DFT results

HSE06 gives Cs2Rb6K6Si4Te3F24 [I-4m2] a calculated least direct gap of 3.07 eV and a calculated band gap with spin-orbit coupling of 2.83 eV.